[r2SCAN] BiScZr2 (space group Cmcm): density of states at the Fermi energy = 0.92 per eV per atom
[r2SCAN] Al5Mn6Ti (space group Immm): density of states at the Fermi energy = 0.47 per eV per atom
[r2SCAN] BaGe3Ru (space group I4mm): density of states at the Fermi energy = 0.54 per eV per atom
[r2SCAN] Ba3Mg7Zn4 (space group C2/m): density of states at the Fermi energy = 0.52 per eV per atom
[r2SCAN] CaCuGa (space group C2/m): density of states at the Fermi energy = 0.43 per eV per atom
[r2SCAN] BaCu2 (space group I41/amd): density of states at the Fermi energy = 0.46 per eV per atom
[r2SCAN] AuCuHf2 (space group P4mm): density of states at the Fermi energy = 0.54 per eV per atom
[r2SCAN] Ba3O9Pb2Sb (space group P-1): density of states at the Fermi energy = 0.083 per eV per atom
[r2SCAN] B2CaCoFe (space group I-4m2): density of states at the Fermi energy = 0.43 per eV per atom
[r2SCAN] Pd5PtSc4 (space group C2/m): density of states at the Fermi energy = 0.51 per eV per atom
[r2SCAN] Ga2IrRhSr (space group I-4m2): density of states at the Fermi energy = 0.20 per eV per atom
[r2SCAN] Al3FeIn2Y3 (space group P-62m): density of states at the Fermi energy = 0.28 per eV per atom
[r2SCAN] BaLaPd2 (space group P21/m): density of states at the Fermi energy = 0.63 per eV per atom
[r2SCAN] BiPt7Sb2 (space group I4/mmm): density of states at the Fermi energy = 0.28 per eV per atom
[r2SCAN] Zr3Ru2Zn (space group P4/mmm): density of states at the Fermi energy = 0.23 per eV per atom
[r²SCAN+rVV10] TiAsTe4 (space group C2/m): density of states at the Fermi energy = 0.44 per eV per atom